Simulation summary

Crystal & Symmetry & Case & Functional & Result \\
\hline
cubic PtCu$_{2}$Al & Fm$\bar{3}$m, #225 & same cell size and shape as ZrCu$_{2}$Al & r2SCAN & average nearest-neighbor distance ⟨d$_{NN}$⟩ 2.686 angstrom; average Pt-site bond length (8 nearest neighbors) 2.686 angstrom \\
tetragonal Ta$_{3}$HfC$_{4}$ & P4/mmm, #123 & same cell size and shape as Ta$_{3}$TiC$_{4}$ & PBEsol & average nearest-neighbor distance ⟨d$_{NN}$⟩ 2.196 angstrom; average Hf-site bond length (6 nearest neighbors) 2.215 angstrom \\